Computed values

When AgAl3(11-20) surface in P-6m2, hexagonal (13.0 Å thick layer) is calculated with DFT-PBEsol, the surface energy is 1.12 J/m2. When Ga_Ge in GeSi2C2Sn in P3m1, trigonal (11.1% Ga substitution) is calculated with DFT (r2SCAN), the density of states within about 0.4 eV of the Fermi level is 0.097 states/eV per atom. We ran DFT (r2SCAN) on the (001) surface of Al4GeO8 in C2/m (7.6 Å film) and found that its ionization energy is 6.92 eV. When Hf_Zr in zirconium trichloride (ZrCl3) in P6_3/mcm, hexagonal (25% Hf substitution) is calculated with PBE+D3(BJ), the density of states within about 0.4 eV of the Fermi level is 0.299 states/eV per atom. When hexagonal close-packed magnesium(0001) surface (15.5 Å thick layer) is calculated with DFT-PBEsol, the density of states within about 0.2 eV of the Fermi level is 0.420 states/eV per atom. We ran vdW-DF-C09 on HfZrN2 in P-3m1, trigonal and found that its density of states within about 0.4 eV of the Fermi level is 0.260 states/eV per atom. We ran PBE+D3(BJ) on an isolated sheet of nickel selenide (NiSe) in P4/nmm, tetragonal (2-layer slab) and found that its mean distance to the nearest neighbour is 2.352 Å, its height between the outermost atoms is 8.196 Å and its mean spacing of the layers is 5.148 Å. When vacancy-ordered double perovskite cesium hafnium chloride(111) surface (11.9 Å thick layer) is calculated with DFT (r2SCAN), the electron affinity is 2.43 eV. When potassium nitrate phase IV(010) surface in Pnma, orthorhombic (10.6 Å thick layer) is calculated with DFT (LDA), the electron affinity is 4.01 eV. We ran MACE-MPA-0 (machine-learned potential) on CsCl-type YRh(110) surface (9.6 Å thick layer) and found that its surface energy is 1.11 J/m2. When tetragonal hafnium oxide(101) surface (11.9 Å thick layer) is calculated with DFT-PBEsol (remark: doubtful: it includes the strain energy of another functional's geometry), the surface energy is 1.40 J/m2. When the (010) facet of nickel germanide (NiGe) in Pmmn, orthorhombic (10.1 Å thick layer) is calculated with DFT (r2SCAN) (remark: doubtful: it includes the strain energy of another functional's geometry), the surface energy is 1.21 J/m2. We ran HSE06@PBE on rutile germanium dioxide(100) surface in P4_2/mnm, tetragonal (11.1 Å thick layer) and found that its calculated band gap is 3.82 eV. As measured, bulk GeO2 (rutile, P42/mnm) has a band gap of 4.6 eV. When CdIn(110) surface in P4/nmm, tetragonal (8.9 Å thick layer) is calculated with DFT-PBEsol, the mean distance to the nearest neighbour is 3.125 Å, the distance between the film's outermost nuclei is 7.252 Å and the shortest distance between two atoms is 3.039 Å. We ran DFT-PBE on GeSn4SiN8 in Pm, monoclinic and found that its energy of mixing from GeSi5N8 and GeSn5N8 in the Pm structure is 38.27 meV/atom. We ran r²SCAN+D3(BJ) on an isolated sheet of HfZr2TiSe8 in P2/m, monoclinic (2-layer slab) and found that its electron affinity is 5.38 eV.